Simulation summary

According to RPBE//rev-vdW-DF2, CH3C(CH2)NC(CH3)N adsorbed on Al/Ni-terminated NiAl(110) (remark: the same calculation in rev-vdW-DF2 missed its lab check) has a formation energy relative to CH4(g), NH3(g) and H2(g) of 6.97 eV.
At the rev-vdW-DF2 level, the reaction MoCp(NO)* → Mo(NO)* + (Cp)* on Mo(321) (remark: this method puts whole depositions too far uphill; a ligand is bound by another atom than usual) shows a surface reaction energy ΔE, each adsorbate in its own cell of -0.23 eV.
At the r2SCAN+rVV10 on rev-vdW-DF2 geometries level, an ordered monolayer of the sulfonic acid C18H38O3S (R-SO3H → RSO3* + ½ H2, R = octadecyl) on clean ruthenium (0001) surface (surface density 4.54 molecules per nm², 2 in each cell) (remark: not checked against measurements) shows an average reaction energy per adsorbate (uncoated surface and gas as reference, negative = favourable) of -3.66 eV and a Φ_bare of 5.16 eV.
According to HSE06 on r2SCAN geometries, Bi-doped Si3Ge (P-4m2, 2.08% of Si sites substituted, 7.5×10²⁰ cm⁻³) (ordered alloy, periodic array of neutral dopants, site beside 2 Si and 2 Ge, at the undoped r2SCAN lattice, site symmetry mm2, no spin-orbit coupling) (remark: not checked against measurements) has a calculated undoped band-gap energy Eg0 of 0.908 eV.
At the DFT (PBEsol) level, Al/F co-substituted rutile TiO2 (1 Ti-site Al and 1 O-site F per 8 f.u.) (RuO2-clamped (110) epitaxial film, most stable arrangement identified, space group Cm, ideal rutile axis convention with a ≤ b) (remark: the same calculation in PBEsol on the r2SCAN+rVV10 structure missed its lab check) shows a clamped-ion permittivity ε∞,a of 6.47, an ε∞ along b of 6.47 and a c-axis electronic dielectric constant of 7.04.
According to CCSD(T)//ωB97X-D3(BJ), gaseous P(NMe2) (name: (dimethylamido)phosphorus) (remark: not checked against measurements) has a vertical electron detachment energy of the anion of 0.77 eV.
According to ωB97M-V/SMD//B3LYP-D4 with no outer waters, [Ni(C2H2N3)(H2O)5]+ in aqueous media (octahedral, triplet, ligand bound by 1 ring N; ligand, in any protonation state: 1,2,4-triazole) has a highest occupied molecular orbital (HOMO) energy of -9.452 eV, a LUMO level (possibly a diffuse orbital) of 0.505 eV, an implicit solvation energy of -364.0 kJ/mol and a μ about the COM of 13.38 D.
According to ωB97M-V//r2SCAN+rVV10, AlMe2Cl adsorbed on GaN(10-10), with one F on each top Ga and one H on each top N (coverage 1.01 per nm², reacted: split into AlCH3FCl (with F from the surface, on F) and CH3 (on Ga), 1 Al-C bond opened) (remark: not checked against measurements; counts from the monomer, though the vapour can be largely dimers; other products may be lower) has a reactive adsorption energy from the gas (negative if exothermic) of -2.66 eV.
According to DFT (PBEsol), Rh self-diffusion along the coincidence interface of Rh(111) with Ti-terminated TiN(111) (16:13 coincidence cell, rotation angle 13.9°, TiN strained by -0.4% and -0.4%) (remark: the same calculation in r2SCAN missed its lab check; an idealized interface) has a rhodium vacancy formation energy of 1.48 eV and a formation energy of the Rh self-interstitial atom (SIA) of 4.81 eV.
At the r2SCAN+rVV10 level, a free-standing (100) film of 4 cation layers cut from tetragonal (P42/nmc) HfO2 (indexed on a 3.6 × 3.6 × 5.2 Å cell, bare) (remark: not checked against measurements; the film left that phase as it relaxed, and what it became depends on the search) shows an excess normal force per unit width per face along the 5.16 Å cell edge (positive in tension) of -4.05 N/m, an excess stress per surface transverse to the 5.16 Å cell edge (positive values tensile) of 7.83 N/m and an absolute in-plane excess shear stress per surface parallel to the 5.16 Å cell edge of 0.02 N/m.
According to transition-state theory on rev-vdW-DF2//r2SCAN+rVV10, TaCl5 adsorbed on a full inhibitor layer of aniline (bound by aniline → C6H6N* + ½ H2; 5.4 per nm²), less one molecule per cell, on pristine Cu(111) (10 Pa gas pressure, 1.48 nm² cell) (remark: not checked against measurements; with estimated vibrations) has a lg θeq for molecular adsorption at 400 °C, with no reactions considered of -10.5.
At the ωB97M-V/SMD//B3LYP-D4 with 12 explicit outer waters level, [Al(C4H5O6)(H2O)4]2+ in water (octahedral, singlet, ligand bound by 1 alcohol OH and 1 carboxyl O, protonated at alcohol O, carboxyl O and coordinated alcohol O; ligand, in any protonation state: L-tartrate) shows a total intrinsic atomic orbital (IAO) charge on the outer waters of 0.88 e.
At the DFT (PBEsol) level, Si on Al's site in a stack of amorphous Al2O3 between W(110) electrodes with 6.2 more O per nm² (3.1 Å from the electrode's outer plane at interface 1, in the amorphous Al2O3, at a site bonded to 4 O, 8.8×10¹³ per cm²) (remark: one site in one model; not checked against measurements) shows a formation energy at the electrode's Fermi level (against Si and fcc Al) of 1.16 eV.
According to transition-state theory on r2SCAN+rVV10, the reaction O-SiH2I* + H2O → O-SiH2(OH)* + HI (co-reactant's ligand exchange; following O-H* + SiH2I2 → O-SiH2I* + HI; the grafted Si is bonded to one O of the surface) on non-crystalline SiO2 with 4.1 surface OH per nm² (A = 1.45 nm² per surface cell) (remark: this method missed its lab check on barriers; one patch of a glass that a learned potential made) has a log10 of the rate in s⁻¹ per unoccupied site for gas-phase reactant at 1 Torr crossing the barrier at 100 °C of -0.9, a log10 of the rate in s⁻¹ per unoccupied site for gas-phase reactant at 1 Torr crossing the barrier at 200 °C of -0.5, a log10 of the rate in s⁻¹ per unoccupied site for gas-phase reactant at 1 Torr crossing the barrier at 300 °C of -0.3, a log10 of the rate in s⁻¹ per unoccupied site for gas-phase reactant at 1 Torr crossing the barrier at 400 °C of -0.1, a common logarithm of the rate constant in s⁻¹ for the adsorbed reactant to cross the barrier at 100 °C of 3.1 and a common logarithm of the rate constant in s⁻¹ for the adsorbed reactant to cross the barrier at 200 °C of 4.8.
According to HSE06 hybrid DFT, a missing oxygen atom near the interface of o-Hf0.5Zr0.5O2(100) on a-SiO2 (d = 5.9 Å from interface 1 into the orthorhombic Hf0.5Zr0.5O2 layer, nearest neighbours 1 Hf, 2 Zr) (remark: one site in one model; this method missed its lab check) has a vertical level above valence band of orthorhombic Hf0.5Zr0.5O2 (charge +1 to 0) of 4.98 eV, a Franck-Condon shift in the final state of the +1 → 0 charge transition of 0.90 eV, a vertical level above valence band of orthorhombic Hf0.5Zr0.5O2 (charge 0 to +1) of 3.09 eV, a Franck-Condon shift in the final state of the 0 → +1 charge transition of 0.99 eV and a ΔQ (+1/0) of 3.0 amu^½ Å.
According to HISS, the N_O defect in amorphous InGaZnO4 (site: O, original bonds: O–Ga 1.84 Å, O–Ga 1.88 Å, O–Zn 2.03 Å) (remark: a learned potential made the glass; not checked against measurements, and a related check on crystals missed; a single hole may be bound too weakly; one site in one model) has a (+/0) level's depth below the conduction band minimum of 1.46 eV, a (0/-) level's depth below the conduction band minimum of 1.16 eV, a (+/0) level relative to the valence band maximum of 1.99 eV and a (0/-) level relative to the valence band maximum of 2.29 eV.